Simulation summary

β-Si3N4(0001) surface terminated with 6.0 OH nm⁻² and 6.0 NH nm⁻², reaction O-H* + Ru(EtCp)2 → O-Ru(EtCp)* + EtCpH (Ru(EtCp)2 = bis(ethylcyclopentadienyl)ruthenium) at a full inhibitor layer of bis(dimethylamino)dimethylsilane (bound by SiMe2(NMe2)2 + H* → SiC4H12N* + C2H7N; 2.0 per nm²), less one molecule per cell,, supercell area of 1.50 nm² by rev-vdW-DF2//r2SCAN+rVV10 (remark: not checked against measurements; from a constrained structure, not a true saddle; the slab has a lower form) → transition-state level, with the zero of energy at the separated reactants 0.25 eV, activation barrier from the adsorbed state 1.30 eV, inhibitor-induced shift in transition-state energy (inhibited minus uninhibited surface, each at its best site) -0.60 eV
gas-phase reaction Ti(OMe)4 → Ti(OMe)3 + OMe by PBE0-D3(BJ) (remark: not checked against measurements) → ΔH_diss(298 K) of the bond 369.9 kJ/mol, ΔS(298 K, 1 bar) for the reaction 200 J/(mol K)
(110) surface of MgF2, reaction Mg* + 2 F* + Ga(NMe2)3(g) → Mg vacancy + MgF(NMe2)(g) + GaF(NMe2)2(g) at a top Mg atom (originally bonded to 5 F), cell area 1.58 nm² by HSE06-D3(BJ)//r2SCAN+rVV10 (remark: r2SCAN+rVV10 missed its lab check on which materials etch) → overall reaction energy per removed atom 6.64 eV
gas-phase reaction ReF3 → ReF2 + F by ωB97M(2)//PBE0-D3(BJ) → ΔH_diss(298 K) of the bond 444.2 kJ/mol
gaseous RuOF2⁺, quartet, cation of: difluorooxoruthenium by ωB97X-D3(BJ) (remark: a ground state's spin is unsure) → harmonic frequency ω_1 (of 6 modes, lowest first) 139 cm^-1, harmonic frequency ω_2 (of 6 modes, lowest first) 188 cm^-1, harmonic frequency ω_3 (of 6 modes, lowest first) 270 cm^-1, harmonic frequency ω_4 (of 6 modes, lowest first) 756 cm^-1, harmonic frequency ω_5 (of 6 modes, lowest first) 817 cm^-1, harmonic frequency ω_6 (of 6 modes, lowest first) 1073 cm^-1
neutral C atom interacting with a neutral Pd atom in vacuum, lowest-energy spin-unrestricted solution found by scalar-relativistic r2SCAN → difference between the numbers of majority- and minority-spin electrons at 0.45 Å 2, difference between the numbers of majority- and minority-spin electrons at 0.5 Å 2, difference between the numbers of majority- and minority-spin electrons at 0.6 Å 2, difference between the numbers of majority- and minority-spin electrons at 0.7 Å 0.00, difference between the numbers of majority- and minority-spin electrons at 0.8 Å 0.00, difference between the numbers of majority- and minority-spin electrons at 0.9 Å 0.00
unsupported 3-cation-layer slab model of the (11-20) surface of α-Al2O3 (corundum, R-3c), 4.8 x 4.8 x 13.0 Å reference cell for hkl, uncovered surfaces by PBEsol on r2SCAN+rVV10 geometries (remark: not checked against measurements; it may have no barrier to the lower form; only metastable) → surface energy per unit area (mean of both faces) 2.12 J/m^2, energy relative to the bulk α (corundum, R-3c) phase 785.8 meV per cation, abs(E_vac(top face) − E_vac(bottom face)) 0.00 eV
monoclinic ZrO2 [P21/c], interstitial Ar by DD-RSH-CAM (remark: the carriers may be the host's own; a lower state may be missing; a charge may not be stable; the guest may have taken a host atom's site; a further charge may be stable; this method missed its lab check) → highest stable defect charge state 4 e
atomic Cl on the Al-terminated θ-CuAl2(001) surface, 1.4 Cl atoms/nm², most stable site by r2SCAN+rVV10 on rescaled rev-vdW-DF2 geometries (remark: the same calculation in rev-vdW-DF2 missed its lab check on pure metals) → adsorption energy (Cl taken from gaseous HCl minus ½ H2, negative if exothermic) -1.60 eV
grain-boundary H in bcc Mo, S3 (112)[1-10] symmetric tilt boundary, 0.73 nm² per solute atom by RPBE (remark: the same calculation in r2SCAN missed its lab check) → energy change on moving the solute from an interstitial site in bulk Mo to the most stable segregation site -0.52 eV
CH2NH2* → CH2* + NH2* on Al-terminated γ-TiAl(110) by optB88-vdW//rev-vdW-DF2 (remark: not checked against measurements) → surface reaction energy ΔE, each adsorbate in its own cell -1.11 eV
orthorhombic hafnia (HfO2) [Pca2_1], H_i, at the lowest point of the migration energy curve by HSE (remark: not checked against measurements) → defect relaxation volume in charge state -1 at EF = E_VBM 3.3 Å^3, trace of the relaxation volume tensor for q = -1, EF at the CBM 1.9 Å^3